First-principles data

At the r²SCAN level, Cl at the Se position in a sheet of TeSe2 (1 in 24) (remark: doubtful) shows an electron affinity of 4.9 eV.